{"compound": "Ge2Tc5W2", "space_group": "I4/mmm, #139", "method": "PBEsol with the coupling to phonons", "Sommerfeld coefficient [mJ/(mol K²)]": 22.56}
{"compound": "Pb3Sn", "space_group": "P63/m", "method": "PBEsol with the coupling to phonons", "remark": "relaxed again into space group P6_3/mmc", "Sommerfeld coefficient [mJ/(mol K²)]": 11.40}